- dissociation of cyclic CH(SiI)CHCHCHCH* into (Cp)* + SiI* on Si-terminated Mo5Si3(110): rev-vdW-DF2 (remark: the barrier may be far too high, as the path may not begin at the reactant's lowest pose) Si-C distance in the transition state (breaking bond) 2.78 Å, magnitude of the transition state's imaginary frequency (rigid slab) 125 cm-1, net Bader charge on the adsorbate in the transition state -1.12 e, zero-point correction to the forward barrier -0.04 eV